optB88-vdW//r²SCAN+rVV10 predicts that a full inhibitor layer of 3-hexyne (bound by hexyne + H* → C6H11*) on TiN(111) ending in a complete oxygen layer at the would-be nitrogen sites, with every third O atom bonded to H (surface cell area 1.62 nm², 3.1 molecules nm⁻²) (remark: r2SCAN+rVV10 missed its lab check on layers' densities and losses) has a mean ΔEr per molecule of -1.55 eV.

optB88-vdW//r²SCAN+rVV10 predicts that tetrakis(dimethylamido)hafnium adsorbed on a full inhibitor layer of butyltrihydroxysilane (bound by Si(nBu)(OH)3 + OH* → SiC4H11O3* + H2O; 4.2 per nm²) on amorphous HfO2 film surface with an areal OH density of 6.7/nm² (lateral cell area: 1.19 nm²) (remark: not checked against measurements; one patch of a glass that a learned potential made; the reference layer relaxed to a lower form) has a molecular ΔE_ads (negative for binding) of -1.00 eV.

rev-vdW-DF2//r²SCAN+rVV10 gives Co(CO)3(NO) adsorbed on a full inhibitor layer of (dimethylamino)trimethylsilane (bound by SiMe3(NMe2) → SiC5H14N* + ½ H2; 1.9 per nm²), less one molecule per cell, on pristine Ru(0001) (lateral cell area: 1.57 nm²) (remark: not checked against measurements) a molecular ΔE_ads (negative for binding) of -3.27 eV.

HSE06-D3(BJ)//r²SCAN+rVV10 predicts that the reaction HfCp(NMe2)3 → Hf(C5H5)(NMe2)2* + NMe2* (opening one of the surface's Si-O bonds; HfCp(NMe2)3 = (cyclopentadienyl)tris(dimethylamido)hafnium) on (101) face of α-cristobalite (SiO2) bearing 4.9 silicon–hydrogen bonds per square nanometer (lateral cell area: 1.63 nm²) (remark: r2SCAN+rVV10 missed its lab check on barriers; a lower path may exist) has a reaction barrier from the adsorbed state of 2.88 eV and an apparent barrier (transition state vs. separated reactants) of 2.12 eV.

rev-vdW-DF2//r²SCAN+rVV10 predicts that the reaction C6H5* + H2 → C6H6 + H* at a full inhibitor layer of C6H6 (bound by C6H6 → C6H5* + ½ H2; 2.7 per nm²) on bare W(110) (1.48 nm² cell) (remark: r2SCAN+rVV10 missed its lab check on layers' densities and losses) has an E(adsorbed products) − E(separated reactants) of -0.99 eV, a reaction energy to the fully separated products, referenced to the separated reactants of 1.17 eV and a product desorption energy of 2.16 eV.